Computed values

HSE06 run on K2LiGaF6 (space group Fm-3m), at 5 GPa finished: volume = 11.8 Å³ per atom
MACE-MPA-0 (machine-learned potential) run on Au8Zn2Sn (space group C2/m) finished: volume = 18.1 Å³ per atom